Computed values

fcc gold by RPBE (remark: not checked against measurements) -> AFS (sum of spin-up and spin-down) 34.7 Å⁻², Fermi velocity averaged over the Fermi surface 13.5 ×10⁵ m/s, density of states at the Fermi level 0.296 states/(eV atom)